r2SCAN+rVV10 run on bare α-quartz SiO2(0001), closed by siloxane bridges, reaction Hf(NEtMe)4 → Hf(NEtMe)3* + NEtMe* (dissociative adsorption), 1.44 nm² cell (remark: may be largely strain) finished: Hf-O bond length of the newly formed bond in the product = 2.01 Å, N-Si bond length of the newly formed bond in the product = 1.71 Å